First-principles data

With RPBE + dilute-defect thermodynamics, we obtain for a Ti antisite on the Si site in orthorhombic TiSi2 (titanium disilicide) (Cmcm, #63) (Si (4c), 1NN: Si, 2.51 Å) (remark: not checked against measurements) an effective defect formation energy in the stoichiometric compound at low temperature of 2.79 eV.